Calculated properties

β1-SiNi3 was studied in LDA (remark: doubtful), where its density of states within about 0.2 eV of the Fermi energy equals 0.444 states/eV per atom. Within LDA, Ti4InAlN2 [P-6m2] is found to have a density of states within about 0.2 eV of the Fermi energy of 0.503 states/eV per atom. ZrTaGe2 [Pmm2] (-2.4% uniaxial strain along [010], other dimensions held) was studied in PBE, where its density of states within about 0.2 eV of the Fermi energy equals 0.524 states/eV per atom, its ΔE vs. the undeformed cell equals 8.860 meV atom⁻¹ and its σ_uniaxial (tensile > 0) equals -6.651 GPa. Within LDA, ordered In0.25Ga0.75P [R3m] is found to have a directional harmonic mean hole mass ⟨1/m_h*⟩⁻¹ of 0.209 m0. HgCo2O3 [Cm] was studied in PBE, where its calculated band gap E_g equals 0.00 eV. Ta3MnLi2O8 [R3m] (uniaxial [0001] strain of +3%, laterally clamped) was studied in PBEsol, where its calculated band gap E_g equals 0.00 eV. A two-dimensional structure of ScSbSe2Te was studied in RPBE, where its calculated band gap E_g equals 1.17 eV. Cd7HgS6Te2 [P3m1] (under biaxial strain of +2% in the (0001) plane, other dimensions fixed) was studied in Stillinger-Weber (force field), where its ΔE vs. the undeformed cell equals 8.615 meV atom⁻¹ and its average in-plane stress (tensile positive) equals 2.455 GPa. ReSTe [R3m] was studied in r2SCAN+D3(BJ), where its a equals 3.279 angstrom, its unit cell dimension c equals 19.94 angstrom, its mass density equals 9.281 g cm⁻³, its mean nearest-neighbor separation equals 2.494 angstrom, its minimum first-shell coordination distance d_min of Re equals 2.357 angstrom and its longest Re bond length in the first coordination shell equals 2.357 angstrom. Fe2Si3 [P-4c2] (under biaxial strain of +2.25% in the (001) plane, other dimensions fixed) was studied in PBEsol (remark: doubtful: the gap is so narrow that the bands may be crossed or inverted), where its calculated min. direct gap equals 0.143 eV. Within GFN1-xTB (tight binding), Al3PAs2 [P3m1] is found to have a B_0 of 68 GPa. Within r2SCAN, Al2SrB2S7 [R32] is found to have a formation energy per atom of -1.06 eV/atom.